DFT results

Q: What does r2SCAN meta-GGA give for Ni6GeSiB (P-6, No. 174)?
A: The bulk modulus B_0 is 221 GPa.

Q: What does HSE06 hybrid DFT give for KCaVO4 (P-1, No. 2)?
A: The formation enthalpy is -2.7 eV per atom.

Task: estimate the r2SCAN meta-GGA result for Fe7Al6 (P-1, No. 2).
Answer: density ρ 5.79 g/cm3, energy relative to the most stable decomposition products 89 meV atom⁻¹, E_coh 4.32 eV per atom and N(E_F) 0.54 per eV per atom

Q: What does r2SCAN meta-GGA give for orthorhombic I titanium dioxide?
A: The computed lowest direct bandgap is 2.48 eV.
When it is measured, the band gap is 3.2 eV (brookite, direct).

Q: What does r2SCAN meta-GGA give for Na2CrO2 (P-3m1, No. 164)?
A: The bulk modulus B_0 is 66 GPa.

Task: estimate the r2SCAN+rVV10 result for the TlTe3(310) surface (Im-3m, No. 229).
Answer: E_surf 0.2 J/m^2

Q: What does Boltzmann equation in PET-MAD, on a structure that the potential relaxed and DFT didn't give for MgZnS2 (P-4m2, No. 115) (temperature: 300, grain: 20)?
A: The κ_l,avg (grain size 20 nm, 300 K, MLIP-BTE) is 4.90 W/(m·K).

Q: What does r2SCAN+rVV10 give for GaAl3N4 (P3m1, No. 156)?
A: The density ρ is 4.04 g/cm3, the energy relative to the most stable decomposition products is 6 meV atom⁻¹ and the E_coh is 5.61 eV per atom.

Task: estimate the r2SCAN+rVV10 result for the Si2S(0001) surface (P6_3/mmc, No. 194) (remark: perhaps lowered by a distortion).
Answer: E_surf 0.4 J/m^2

Q: What does r2SCAN+U give for the Mg6ZnVO8(100) surface (P4/mmm, No. 123)?
A: The E_surf is 1.1 J/m^2.

Q: What does r2SCAN meta-GGA give for Ba3Y4O9 (R32, No. 155)?
A: The atomic volume is 17 Å^3/atom.

Task: estimate the r2SCANh result for Zn3Si2P4Te (C2, No. 5).
Answer: static dielectric constant ε_0 11

Task: estimate the r2SCAN+rVV10 result for CsDySb2Te5 (Pnma, No. 62).
Answer: LTC in the direction of easiest heat flow at room temperature from the phonon Boltzmann equation at the r2SCAN level 1.04 W/(m·K)

Q: What does r2SCAN+D4 give for the LaBiTe5(010) surface (Cmcm, No. 63)?
A: The E_surf is 0.2 J/m^2.

Task: estimate the r2SCAN meta-GGA result for Bi12WMo3Te2O36 (P1).
Answer: magnetic moment per atom 0.0 μB/atom

Q: What does r2SCAN+rVV10 give for CdIn2SnP4 (I-42m, No. 121) (temperature: 300)?
A: The c-axis lattice thermal conductivity at room temperature from the Boltzmann transport equation with r2SCAN is 26.68 W/(m·K).

Task: estimate the HSE06 hybrid DFT result for K11In(PO4)4 (P1, No. 1).
Answer: computed lowest direct bandgap 5.07 eV

Q: What does r2SCAN meta-GGA give for Tl2Ti2O7 (P2_1/m, No. 11)?
A: The formation enthalpy is -2.2 eV per atom.

Q: What does r2SCAN meta-GGA give for the La3Cu3BiSb3(11-1) surface (C2, No. 5)?
A: The E_surf is 1.0 J/m^2.

Task: estimate the r2SCAN meta-GGA result for Tm2NiGe6 (Cmce).
Answer: modulus of elasticity in shear 73 GPa and tensile modulus 176 GPa

Q: What does Boltzmann equation in the hybrid HSE06, with Sn's mass set to 195 give for BaMgSn2O6 (C2/m, No. 12) (temperature: 300, mass of: Sn, mass: 195.0)?
A: The orientationally averaged κ_ph at room temperature from the BTE with HSE06 force constants and an artificial mass for one element is 4.81 W/(m·K), the phonon thermal conductivity κ_ph in the best heat-conducting direction at room temperature from HSE06 Boltzmann transport, with the mass of one atomic species altered is 5.67 W/(m·K), the lowest directional κ_L at room temperature from the HSE06 phonon Boltzmann transport equation with one element's mass modified is 3.25 W/(m·K), the ratio of maximum to minimum directional lattice thermal conductivity at room temperature from the Boltzmann transport equation with HSE06 and a modified atomic mass for one element is 1.74, the directionally averaged lattice thermal conductivity of the isotopically pure crystal at room temperature from the Boltzmann transport equation using HSE06, with an altered atomic mass for one element is 4.90 W/(m·K) and the phonon ⟨Γ/ω⟩ at room temperature (HSE06, BTE, modified mass for one element) is 1.89 %.

Q: What does r2SCAN+rVV10 give for BeTe (beryllium telluride) (P6_3mc, No. 186)?
A: The density ρ is 5.07 g/cm3, the energy relative to the most stable decomposition products is -459 meV atom⁻¹ and the E_coh is 3.65 eV per atom.
When BeTe (F-43m) is measured, the cohesive energy is 661 kJ/mol (heats of formation). When BeTe (zincblende, F-43m) is measured, the density is 5.09 g/cm³ (calculated (X-ray) density).

Q: What does r2SCAN+rVV10 give for AlP (P42/mnm)?
A: The formation enthalpy is -0.7 eV per atom.
As measured, AlP (sphalerite, F-43m) has a formation enthalpy of -166.6 kJ/mol.

Q: What does r2SCAN meta-GGA give for InSbO4 (indium antimonate) (I4_1md, No. 109)?
A: The bulk modulus B_0 is 187 GPa.